Simulation summary

Calculations on Co₅Cu₃ (space group R3̄m) (+0.75% biaxial strain in the (0001) plane) with PBEsol yield a length of lattice vector a of 4.981 Å, a c lattice constant of 12.12 Å, a density of 9.282 g/cm3, an avg. NN distance r_NN of 2.480 Å, a shortest Co–X distance (X in the first shell) of 2.480 Å and a longest center-to-vertex distance in the Co coordination polyhedron of 2.490 Å.
Calculations on thoreaulite (Ta₂SnO₆) (-2% uniaxial strain along [010]) with r2SCAN yield an energy difference ΔE with respect to the unstrained lattice of 2.476 meV per atom and an axial stress under uniaxial loading (tensile positive) of -2.992 GPa.
Calculations on Rh₄Sb₄SeS₃ (space group R3) (+1.5% biaxial strain in the (0001) plane) with GLLB-SC yield a hole effective mass (harmonic mean over directions) of 0.364 m_0.
Calculations on NbW₃Ni₄Ge₄ (space group Pm) (+1.5% biaxial strain in the (001) plane) with HSE03+SOC yield a theoretical band gap of 0.00 eV.
With PBEsol, we obtain for Li2Sc2SiS6 (space group Cc) a theoretical minimum direct band gap of 2.532 eV.
With PBEsol, we obtain for Zn₃PbHg₂S₆ (space group P1) (on the lattice of Zn3CdHg2S6) a Debye temperature from elastic wave velocities of 162.9 K.
Calculations on Pd2AuAgSn4 (space group P-3m1) (+1.5% uniaxial strain along [0001], other dimensions held) with HSE12 (remark: doubtful) yield an energy difference ΔE with respect to the unstrained lattice of 2.274 meV per atom.
With optPBE-vdW, we obtain for alpha-PbO₂ (space group Pbcn) (+1.6% uniaxial strain along [001], other dimensions held) an energy difference ΔE with respect to the unstrained lattice of 1.527 meV per atom and an axial stress under uniaxial loading (tensile positive) of 2.496 GPa.
Calculations on InHOSe (space group P2₁/m) with SevenNet-0 (machine-learned potential) yield a modulus of rigidity (Hill average) of 11.65 GPa, a Young's modulus (Voigt–Reuss–Hill average) of 31.57 GPa, a Hill-averaged Poisson ratio of 0.354, a polycrystalline longitudinal sound velocity of 3.236 km s⁻¹, a v_t (polycrystal) of 1.537 km s⁻¹ and a Debye temperature from elastic wave velocities of 197.4 K.
Calculations on In₃TiCu₂O₆ (space group C2/m) with PBEsol (remark: doubtful) yield a cell volume per atom of 14.1 Å3/atom.
With r2SCAN, we obtain for Ga5P3As2 (space group C2) (-3% biaxial strain in the (010) plane) (remark: doubtful) an electron band mass of 0.30 m_0.
With evGW@r2SCAN, we obtain for La₂ScAlO₆ (space group C2/m) a theoretical band gap of 6.51 eV.
Calculations on ZnTe (space group P6₃mc) (+2% biaxial strain in the (0001) plane, other dimensions held) with HSE06@PBE yield a theoretical band gap of 1.88 eV. Experiment gives unstrained ZnTe (sphalerite, F-43m) a band gap of 2.25 eV (at Γ).
Calculations on CuIn₅ (space group P4/mmm) (-4.5% biaxial strain in the (100) plane, other dimensions held) with vdW-DF3-opt1 yield an average DOS within approximately ±0.2 eV of the Fermi level of 0.428 states/eV per atom, an energy difference ΔE with respect to the unstrained lattice of 38.16 meV per atom and an average in-plane stress (tensile positive) of -6.068 GPa.
Calculations on Fe₆SiN₂ (space group P3̄1m) (at 15 GPa) with PBEsol+DMFT yield a largest lasting magnetic moment of any d shell in the paramagnetic regime of 0.720 μB, a largest equal-time local magnetic moment of any d shell of 1.894 μB and a quasiparticle mass enhancement 1/Z of 2.034.
Calculations on InCu₂Sb (space group P2₁/m) with PBEsol yield an average DOS within approximately ±0.2 eV of the Fermi level of 0.336 states/eV per atom.